First-principles data

Within rev-vdW-DF2, the reaction N2O* → NO* + N* on Ir(111) precovered with 2.9 CH2CHCH2 per nm² (1.03 nm² cell) (remark: the barrier may be far too high, as the path may not begin at the reactant's lowest pose) is found to have a N-N distance in the transition state (breaking bond) of 1.63 Å, a magnitude of the transition state's imaginary frequency (rigid slab) of 294 cm-1, a net Bader charge on the adsorbate in the transition state of -1.16 e and a zero-point correction to the forward barrier of -0.04 eV.